BiPd6Te (P4/mmm, No. 123) was studied in r2SCAN, where its Fermi-level density of states equals 0.86 per eV per atom.
Ru7Al5Ba20O44 (Pm, No. 6) was studied in r2SCAN, where its Fermi-level density of states equals 0.088 per eV per atom.
Au8Zr (I4/mmm, No. 139) was studied in r2SCAN, where its Fermi-level density of states equals 0.47 per eV per atom.
Within r2SCAN, Rh6LaGeSi3 (P-6m2, No. 187) is found to have a Fermi-level density of states of 0.32 per eV per atom.
Ni14MnSb (P4/mmm, No. 123) was studied in r2SCAN, where its Fermi-level density of states equals 1.18 per eV per atom.
Within r2SCAN, Ag3Ca2 (R-3m, No. 166) is found to have a Fermi-level density of states of 0.41 per eV per atom.
Within r2SCAN, Zn3AuPdRhZr3 (P-6, No. 174) is found to have a Fermi-level density of states of 0.51 per eV per atom.
In8Ag3Ca3 (Immm, No. 71) was studied in r2SCAN, where its Fermi-level density of states equals 0.24 per eV per atom.
Ir5Ru4Ni (P4/mmm, No. 123) was studied in r2SCAN, where its Fermi-level density of states equals 0.97 per eV per atom.
CaCo4Sn6 (I-42m) was studied in r2SCAN, where its Fermi-level density of states equals 0.42 per eV per atom.
TiTa2Nb (F-43m) was studied in r2SCAN, where its Fermi-level density of states equals 1.41 per eV per atom.
Within r2SCAN+rVV10, YSr5S6 (C2/m, No. 12) is found to have a Fermi-level density of states of 0.20 per eV per atom.